Simulation summary

We ran DFT (LDA) on the platinum molybdenum oxide PtMoO4 (No. 30) (remark: doubtful: it includes the strain energy of another functional's geometry) and found that its energy relative to the P2/c order is 75.14 meV/atom.

We ran mBEEF on the zinc tungsten oxide ZnWO4 (No. 30) (remark: doubtful: it includes the strain energy of another functional's geometry) and found that its energy relative to the P2/c order is 58.72 meV/atom.

We ran DFT (LDA) on ordered NbAl0.5Ga0.5 (No. 43) (remark: doubtful: it includes the strain energy of another functional's geometry) and found that its energy relative to the P2/c order is -15.84 meV/atom.

When the gallium tantalum oxide GaTaO4 (No. 30) is calculated with DFT (PBEsol), the energy relative to the P2/c order is 25.36 meV/atom.